Calculations on Mg at the Σ3 (111)[1-10] symmetric tilt grain boundary in fcc Cu (one solute atom per 0.66 nm²) with r²SCAN (remark: this method missed its lab check) yield a segregation energy at the most stable site, relative to a substitutional site in bulk Cu (negative = favorable segregation) of 0.00 eV.
With RPBE, we obtain for MgSr (Pm-3m, no. 221) a lattice constant a of 4.252 Å.
With HSE06 on r2SCAN geometries, we obtain for an O atom (bonded to 1 In, 1 Ga and 1 Zn; 3.84 Å from the defect) at an O vacancy (charge 0; the missing O was bonded to 1 Ga and 2 Zn; nearest metals Ga at 1.5 Å, Zn at 1.7 Å, Zn at 1.7 Å, Zn at 3.4 Å and Zn at 3.4 Å) in amorphous In-Ga-Zn-O (In:Ga:Zn = 1:1:4) (remark: such values missed their lab check; a learned potential made the glass) an electric quadrupole coupling constant C_Q of the O-17 nucleus of 5.28 MHz.
With LAK on r2SCAN geometries, we obtain for an O atom (bonded to 2 In, 1 Ga and 1 Zn at 1.86 to 2.20 Å) in amorphous In-Ga-Zn-O (In:Ga:Zn = 3:1:2) (pristine structure from quench run 2) (remark: such values missed their lab check; a learned potential made the glass) an electric quadrupole coupling constant C_Q of the O-17 nucleus of -2.24 MHz.
Calculations on a Hf atom (bonded to 4 F, and to 3 O of the surface) of intact adsorbed HfF4 on amorphous Al2O3 with 7.2 OH groups/nm² (surface concentration Γ = 0.90 nm⁻²) with r2SCAN ΔSCF on r2SCAN+rVV10 geometries (remark: its lab check passed, but had no case like this; one small patch, and a learned potential made the glass; the surface is metastable, as it has a lower form; its calibration, in a metal, may not carry over; a bond of the surface opens; less sure for a transition metal in a compound) yield an E_B(Hf 4f7/2) (adsorbate-free surface E_vac = 0, calibrated to one experimental line) of 22.09 eV.
Calculations on one Li atom on free-standing pristine graphene, at 4% biaxial tension with rev-vdW-DF2 on r2SCAN+rVV10 geometries (remark: not checked against measurements) yield an E_b for penetration through the sheet, from the landing site of 5.80 eV.
Calculations on the reaction [C5H7O2]* + RuO4 → [C5H7O2]O2RuO2* at a full inhibitor layer of acetylacetone (enol) (bound by Hacac → C5H7O2* + ½ H2; 3.4 per nm²) on bare TiN(100) slab (1.78 nm² surface unit cell) with optB88-vdW//r2SCAN+rVV10 (remark: not checked against measurements; its electronic state is in doubt; the adsorbed precursor is ionized, so this holds only at about one per cell) yield an E_TS − E_IS, with the adsorbed state as initial state (IS) of 1.24 eV.
Calculations on the reaction CH3(g) + H* → CH4(g) (abstraction by a radical) at a surface C atom on H-covered diamond(001)-2×1 (1.01 nm² cell) with transition-state theory on ωB97M-V//r2SCAN+rVV10 (remark: r2SCAN+rVV10 missed its lab check on barriers) yield a log₁₀ of the rate of crossing the barrier from the gas, per free site, in s⁻¹, at p = 1 Torr and T = 700 °C of 1.3, a log₁₀ of the rate of crossing the barrier from the gas, per free site, in s⁻¹, at p = 1 Torr and T = 900 °C of 1.8 and a log₁₀ of the rate of crossing the barrier from the gas, per free site, in s⁻¹, at p = 1 Torr and T = 1100 °C of 2.2.
With transition-state theory on optB88-vdW//r2SCAN+rVV10 (no better than guessing on published processes), we obtain for the initial uptake of Mo(C6H6)2 with no inhibitor on bare Mo(110) versus methylated amorphous SiO2 (a model of SiOCH), with 2.8 Si-CH3 and 1.4 OH per nm² (precursor at 10 Pa) (remark: r2SCAN+rVV10 missed its lab check on sticking probabilities; first steps on ideal surfaces, not a film's selectivity; one patch of a glass that a learned potential made; the limits are for a further step that takes 1 s or no time; the slab may have a lower form; this approach missed its lab check on selectivity; uptake on Mo(110) may be too high; uptake on SiOCH may be too low) a lower limit of the common logarithm of the Mo(110)-to-SiOCH uptake-rate ratio at 250 °C of 9.0, a lower limit of the common logarithm of the Mo(110)-to-SiOCH uptake-rate ratio at 350 °C of 8.3, an upper limit of log10 of the uptake rate on Mo(110) over that on SiOCH at 250 °C of 11.8 and an upper limit of log10 of the uptake rate on Mo(110) over that on SiOCH at 350 °C of 12.7.
With r2SCAN-D4/SMD//B3LYP-D4, we obtain for acid hydrolysis of the Si–O bond in Si(OH)3-OZr(OH)3 (zirconium silicate cluster model) with H3O⁺ in aqueous solution (extra explicit waters: 3, etchant: 1 M, mechanism: associative) (remark: this method missed its lab check; the metal has fewer neighbors than in many solids, so may react far more easily than its film; the metal may hold too few waters; forms with a further bridge, which can be much lower, were left out) a ΔG‡(25 °C, largest rise from reactants or any earlier minimum) of 73.5 kJ/mol and a log10 of the reaction rate per bond in 1/s from the Eyring equation at 25 °C with 1 M etchant of -0.1.
Calculations on the gas-phase reaction Mo(CO)5 + SiH3OH → MoH(OSiH3)(CO)5 (second reactant: a molecular model of a lone silanol, in its smallest model; surface modeled: silica) with PW6B95-D3(BJ)//ωB97X-D3(BJ) (remark: not checked against measurements) yield an enthalpy barrier at 298 K with respect to the free reactants on the singlet potential energy surface of 89.1 kJ/mol.
Calculations on the aqueous cleavage of the Si-O bond of SiH-O at a corner of the cage Si4O6, whose other corners bear H (a cluster model of hydrogen silsesquioxane) by water (3 additional explicit water molecules, pure water, associative mechanism) with r2SCAN-D4/SMD//B3LYP-D4 (remark: this method missed its lab check; the change with temperature is unreliable) yield a log₁₀(k_TST/s⁻¹) per bond (pure H₂O, 80 °C) of 5.7 and a log₁₀(k_TST/s⁻¹) per bond (pure H₂O, 160 °C) of 5.5.